DFT results

Calculations on Si_C near the 4H-SiC(1-100)/SiO2 interface (mixed O/Si coordination (1 O, 3 Si), 0.2 Å inside a-SiO2 from interface 2) with HSE06 (remark: one site in one model; one charge is only metastable; this method missed its lab check) yield a vertical (-1 → 0) level relative to the valence band maximum of 4H-SiC of 2.81 eV, an E_rel (q: -1 → 0, after the vertical transition) of 0.71 eV and a total mass-weighted displacement, 0/-1 of 2.8 amu^½ Å.